formula & system & functional & remark & transition-state energy relative to an isolated neutral dangling bond, gas-phase H$_2$ and a hole at the valence-band maximum of Si$_{0.75}$Ge$_{0.25}$ [eV] \\
\hline
interfacial Si dangling bond with two Si and one O neighbours at SiO$_2$ on Si$_{0.75}$Ge$_{0.25}$(001) coherently strained to Si & 0.7 Å into the Si0.75Ge0.25 from interface 2, total charge +1, reaction: among the atoms of Si-H + H on an anion, a step that breaks O-H and forms H-H & DFT (r2SCAN) & one path at one site in one model; a more direct path may be much lower; the H2 is bound to the site; the same calculation in HSE06 missed its lab check & 0.45 \\